AgSc16W15N48 (P1)
functional: r²SCAN
E_form: -0.99 eV/atom

monoclinic La2NiZn (P2_1/m, No. 11)
functional: r²SCAN
E_form: -0.28 eV/atom